Computed values

compound, functional, remark, ΔrH(298 K) [eV]
reaction Cu(P(CH3)3)Cp(g) + 23/2 O3(g) → Cu(s) + P(CH3)3(g) + 4 CO2(g) + CO(g) + 23/2 O2(g) + 5/2 H2O(g), ωB97M-V with measured sublimation enthalpies, this method missed its lab check, -46.55